Computed values

We ran r²SCAN molecular dynamics on the recoil ejection of O from the surface of pristine Al(111) after an uptake of 10.9 O atoms nm⁻² (10.81 eV O recoil perpendicular to and away from the surface, site 0.02 Å below the outermost atom, 3 O–Al surface bonds, cell area 0.83 nm², 0 K, one run) and found that its atomic-sphere magnetic moment of the O at t = 57.97 fs is 1.28 μ_B and its atomic-sphere magnetic moment of the O at t = 73.2 fs is 1.32 μ_B.